Calculated properties

Formula	Symmetry	Theory	Formation energy [eV/atom]
Na3Sn2ClF6	R-3c, rhombohedral	r²SCAN	-2.59